Computed values

Calculations on PtNaAs in P4/nmm with DFT-r2SCAN yield a volume of 21.0 A^3/atom.